Calculations on Ni4SeO3 (I-42m) with GGA-PBEsol yield a mean atomic volume of 11 Å3/atom.